Within hybrid DFT (HSE06), a (11-20) slab of hexagonal LaO3Sc [P-6m2] (slab thickness = 14.8 Å) is found to have a surface energy of 1.71 J/m².
Pb substituting for Sb in CdSb2 [I4122] (1 in 16) was studied in hybrid DFT (HSE06) (remark: doubtful: it includes the strain energy of another functional's geometry), where its substitution energy equals 1.11 eV.
A substitutional Bi impurity at the Sb site (Bi_Sb) (site 2 of 2) in rhombohedral As2B7P3Sb2 [R3m] (1 out of 8) was studied in HSEsol+SOC, where its calculated widest gap near the Fermi level equals 0.434 eV and its calculated gap between filled and empty levels equals 0.434 eV.
A neutral C-on-S antisite defect (C_S) in hexagonal C3Hf4S [P6_3/mmc] (48-atom supercell, elemental reference states) was studied in SCAN+rVV10 (remark: doubtful: it includes the strain energy of another functional's geometry), where its defect formation energy equals 2.78 eV.
A (110) slab of tetragonal Hg2SeTe [I-42d] (slab thickness = 6.7 Å) was studied in HSEsol, where its calculated band gap equals 1.32 eV.
Within hybrid DFT (HSE06), tetragonal GeK2MgS4 [I-42m] is found to have a volume of 24.3 Å³ per atom.
Within HISS, a (11-20) slab of rhombohedral Al2Ga2N3P [R3m] (slab thickness = 8.2 Å) is found to have an ionization potential of 5.16 eV.
Within r2SCAN+D3(BJ), a sheet of InS [R-3m] (2 layers) is found to have an electron affinity of 4.58 eV.
Within HSE12s, a (100) slab of monoclinic BaFS [C2/m] (slab thickness = 5.9 Å) is found to have an ionization potential of 4.02 eV.
Within hybrid DFT (HSE06), a (110) slab of tetragonal Ni2RhSc3 [P4/mmm] (slab thickness = 6.6 Å) is found to have a density of states within about 0.2 eV of the Fermi level of 0.506 states/eV per atom.
orthorhombic BiKO5Sr2 [Immm] was studied in mBEEF (remark: doubtful: it includes the strain energy of another functional's geometry), where its energy of formation equals -2.14 eV per atom.
A neutral Ga vacancy (4-fold site) in SrRu2IrGa4 [R-3m] (32-atom cell) was studied in DFT (r2SCAN), where its mean outward shift of the defect site's first shell of neighbours equals -0.024 Å and its largest shift of a host atom equals 0.098 Å.